DFT results

r2SCAN run on BiCu3S4 (space group Pmn21), (120) surface finished: surface energy σ = 0.3 J m⁻²
r2SCAN run on AsGeNi₅ (space group P4/mmm) finished: crystal density = 8.78 g/cc, decomposition energy ΔEd (compound minus competing phases) = 11 meV atom⁻¹, cohesive energy (E_coh) = 4.52 eV per atom, N(EF) = 0.60 per eV per atom